First-principles data

| crystal | symmetry | method | result |
|---|---|---|---|
| Na$_{2}$MoOF$_{5}$ | I4mm | PBEsol | energy of formation -2.50 eV/atom |
| MgAu$_{3}$ | I4/mmm | PBEsol | energy of formation -0.41 eV/atom |
| CsYIn2Cl6 | R3 | HSE06 | volume 37.6 Å³/atom |
| SrOs2O6 | P-31m | PBEsol | shear modulus (Hill average) 35.83 GPa; Young's modulus (Hill average) 95.99 GPa; elastic constant C11 209.7 GPa; elastic constant C12 139.1 GPa; elastic constant C13 63.04 GPa; elastic constant C33 88.43 GPa |